SrHg₂Sb [Cmcm, orthorhombic] by DFT (r2SCAN) => volume 28.3 Å³/atom
LuMgZn₃ [I4̄m2, tetragonal] by DFT (PBE) => volume 19.0 Å³/atom